Simulation summary

- Cd4HgO5 (I4/m), (001) surface, 9.4 Å film: HSE06 hybrid DFT (remark: doubtful) CBM depth below vacuum 4.91 eV
- AuAgIn (I4mm, tetragonal), (110) slab, 7.6 Å film: HSE06 hybrid DFT (remark: doubtful: it includes the strain energy of another functional's geometry) surface energy σ 0.47 J m-2